Simulation summary

According to HSE06-D3(BJ)//r2SCAN+rVV10 with a CCSD(T) cluster correction, the etch step (*O)3SiCl + HF(g) + H2O(g) → (*O)3SiF + HCl(g) + H2O(g) (HF replacing Cl, with H2O as the proton's relay) on α-cristobalite SiO2(101) with 4.9 single silanols per nm² (1.63 nm² cell) (remark: not checked against measurements) has a co-adsorption energy of both molecules before reaction (negative if bound) of -1.13 eV and a reaction energy (from the separated reactants to the separated products) of -0.44 eV.